Calculated properties

Compound; Space group; System; Functional; Remark; Result; experimental value
AuRh₇; Fm3̄m, #225; -; r2SCAN; -; Debye temperature derived from elastic moduli 419.8 K; -
C₆H₂I₂N₂O; P2₁2₁2₁, #19; -; rVV10; -; cell volume per atom 15.6 Å³/atom; -
C14H8S6; P21/c; at 4 GPa; PBEsol+D3(BJ); -; effective mass of electrons 1.63 m_0; -
Ti₅Pt₃; P4̄m2, #115; -; EAM (force field); -; cell volume per atom 16.8 Å³/atom; -
cesium monoantimonide; P2₁/c, #14; -; revTPSS; -; effective mass of electrons 0.45 m_0; -
Hf4CoGa; P4/mcc; -; HSE06; -; cell volume per atom 19.1 Å³/atom; -
Al4CO4; Cmc21; -; v2-sregTM; -; "onset of the high-absorption region (α ≥ 10/μm) 5.210 eV; reflectance (589 nm) 9.307 %; real part of the complex refractive index at 589 nm 1.878; imaginary refractive index (589 nm) 0.000; real part of the complex refractive index at 193 nm 2.425; imaginary refractive index (193 nm) 0.780"; Al4CO4 (orthorhombic): refractive index = 2.01 (at 589 nm, greatest principal value)
Ag₈Ga; I4/mmm, #139; -; vdW-DF2; -; cell volume per atom 20.1 Å³/atom; -
CrCu3; I4/mmm; -; r2SCAN; -; cell volume per atom 12.4 Å³/atom; -
PtGa; Pm-3m; on the lattice of PtAl; r2SCAN; -; "mean nearest-neighbour (NN) spacing 2.655 angstrom; average Ga-site bond length (8 nearest neighbors) 2.655 angstrom"; -
C₅H₃BrOS; P2₁/c, #14; -; DD-r²SCANH+SOC; -; calculated min. direct gap 5.258 eV; -
Sc4SnBiTe2; P2/m; -; HSE06; -; calculated E_gap 0.00 eV; -
Y2MnNi4As3; P-4m2; -; PBEsol; -; "C13 113.4 GPa; C33 183.0 GPa; C44 66.59 GPa; largest local magnetic moment (spin contribution) 3.133 μB; Poisson's ratio (Hill) 0.319; polycrystalline longitudinal sound velocity 5.302 km s⁻¹"; -
dibarium trisilicate; P2₁, #4; -; PBEsol+D3(BJ); doubtful; harmonic average of the effective mass of holes over crystal directions 4.517 m_0; -
Cu4CdHgSn2Te8; Amm2; at 2 GPa; HSE06; -; calculated min. direct gap 0.484 eV; -
Co₂Ga₂Se₅; P3̄m1, #164; -; HSE06; doubtful; DOS near EF (about ±0.2 eV) 0.155 states/eV per atom; -
LuGaB₂O₆; R3̄, #148; -; PBEsol; -; E_form -2.69 eV/atom; -
ordered LaRh₂Ga₀.₅Al₁.₅; P4̄m2, #115; -; r2SCAN; -; cell volume per atom 18.9 Å³/atom; -
IrAl7; Fm-3m; -; r2SCAN; -; "ρ_calc 5.289 g/cc; mean nearest-neighbour (NN) spacing 2.765 angstrom; unit-cell parameter a 7.822 angstrom; average Al-site bond length (12 nearest neighbors) 2.765 angstrom"; -
Li₈Pb; I4/mmm, #139; lattice fixed to that of Li₈Ge; HSE06; -; calculated E_gap 0.00 eV; -
NbPd₂; Immm, #71; 3 GPa; SevenNet-l3i5 (machine-learned potential); -; cell volume per atom 15.8 Å³/atom; -
Al₃VO₇; R3m, #160; lattice fixed to that of Ga₃VO₇; r²SCAN50; -; calculated min. direct gap 8.348 eV; -
C₂H₆Cd; P2₁/c, #14; -; r²SCAN+D3(BJ); -; harmonic average of the effective mass of holes over crystal directions 1.422 m_0; -
ordered MoS₁.₅Te₀.₅; -; free-standing 2D crystal; LDA (VWN); -; effective mass of electrons 0.55 m_0; -
In₄SbSe₃; I4/mmm, #139; -; LDA; doubtful: it includes the strain energy of another functional's geometry; E_form -0.40 eV/atom; -
NbMoTi₂O₈; C222, #21; -; r2SCAN; -; "unit-cell parameter a 5.494 angstrom; lattice constant b 9.792 angstrom; cell length c 5.497 angstrom; ρ_calc 4.633 g/cc; mean nearest-neighbour (NN) spacing 1.968 angstrom; minimum first-shell distance around Nb 1.951 angstrom"; -
YLuH2O2S2; Pm; +2.4% biaxial strain in the (001) plane; TASK; -; "harmonic average of the effective mass of holes over crystal directions 1.178 m_0; median energy of optical excitations 8.515 eV"; -
Mg₂HfGa; P4/mmm, #123; -; MACE-MPA-0 (machine-learned potential); -; E_form -0.16 eV/atom; -
Cr₄ZrSe₈; P3̄m1, #164; spin polarization neglected; PBEsol; -; cell volume per atom 17.6 Å³/atom; -
Ge₂Te₅; C2/m, #12; applied [100]–[010] shear of +1.8%; r2SCAN; -; calculated min. direct gap 0.169 eV; -
CrTiF₆; R3̄, #148; -; PBEsol; -; "DOS near EF (about ±0.2 eV) 0.393 states/eV per atom; spin polarization around the Fermi energy 99.91 %; largest local magnetic moment (spin contribution) 3.192 μB"; -
Y₃CuSe₆; P1̄, #2; uniaxially strained by +2% along [001]; PBEsol+DMFT; -; "largest lasting magnetic moment of any d shell in the paramagnetic regime 0.030 μB; largest instantaneous d-electron local moment 0.501 μB; mass enhancement m*/m 1.005"; -